4H-SiC (P63mc), F on C's site next to interstitial N, 4H polytype, charge +1, spin 1/2, on the hexagonal site of C, about Cs symmetry, nucleus: Si with 4 C at 1.88 Å, 4.26 Å from the atom with the most spin; r2SCAN on HSE06 geometries (remark: a lower, rearranged state exists; the isotropic part lacks core polarization); ²⁹Si a$_{iso}$ -14.1 MHz; ²⁹Si anisotropic hyperfine parameter b (with A∥ = a + 2b) -4.11 MHz
c-Si, Ag at a substitutional site (Ag$_\text{Si}$), charge -1, spin 1, about C3v symmetry, nucleus: Si with 3 Si at 2.32 to 2.35 Å and 1 Ag at 2.46 Å, 2.46 Å from the atom with the most spin, mean of 3 alike; PBEsol on HSE06 geometries (remark: the ground state is unsure; the isotropic part lacks core polarization); ²⁹Si a$_{iso}$ -58.3 MHz; ²⁹Si anisotropic hyperfine parameter b (with A∥ = a + 2b) -13.6 MHz
beta-Si$_3$N$_4$, Mn-on-Si substitution (Mn$_\text{Si}$), charge -1, spin 2, about Cs symmetry, nucleus: Si with 4 N at 1.67 to 1.75 Å, 3.08 Å from the atom with the most spin, mean of 4 alike; DFT-HSE06 (remark: the isotropic part lacks core polarization); ²⁹Si a$_{iso}$ -4.34 MHz; ²⁹Si anisotropic hyperfine parameter b (with A∥ = a + 2b) -0.56 MHz
α-quartz SiO$_2$ (P3$_2$21), complex formed by the H interstitial and the H interstitial (H$_\text{i}$–H$_\text{i}$), charge -1, spin 1/2, about C2 symmetry, nucleus: Si with 2 H at 1.63 Å and 4 O at 1.68 to 1.73 Å, 1.63 Å from the atom with the most spin; PBEsol on HSE06 geometries (remark: this charge is never the stable one; the isotropic part lacks core polarization); ²⁹Si a$_{iso}$ 35.2 MHz; ²⁹Si anisotropic hyperfine parameter b (with A∥ = a + 2b) -12.5 MHz